ferroelectric orthorhombic (Pca2_1) Hf0.5Zr0.5O2(001) sandwiched between RuAl(110) electrodes under short-circuit conditions, 8 cation planes, ordered alloy, CsCl-type RuAl matched to film, abrupt, single domain, P from cubic fluorite, F added at 1/2 per outermost cation at the top interface, polarized toward the top interface
functional: PBEsol on r2SCAN+rVV10 geometries
remark: not checked against measurements; includes any change in the interface's reconstruction
energy change from the stoichiometric interface (relative to F2 at 0 K, uncorrected): -3.96 eV per F added